r2SCAN+U run on Mg₆FeO₈ [Fm-3m, No. 225] finished: net magnetization = 0.00 μB/atom
r2SCAN+rVV10 run on LiSc₃Se₄ [I4/mmm, No. 139] finished: net magnetization = 0.00 μB/atom
r2SCAN meta-GGA run on HfVO₄ [P2/c, No. 13] (remark: the magnetic order is undecided) finished: net magnetization = 0.00 μB/atom
r2SCAN meta-GGA run on RaRu₂Ge₂ [Fddd, No. 70] finished: net magnetization = 0.00 μB/atom
r2SCAN0 run on Sr₁₆WSi₇O₃₂ [P1, No. 1] finished: net magnetization = 0.00 μB/atom
r2SCAN meta-GGA run on Zr₁₀AlSb₆ [P-31m, No. 162] finished: net magnetization = 0.00 μB/atom
r2SCANh run on Ge23SiO48 [C2] finished: net magnetization = 0.00 μB/atom
r2SCAN meta-GGA run on ordered Hf₀.₅Zr₀.₅C [P4/nmm, No. 129] finished: net magnetization = 0.00 μB/atom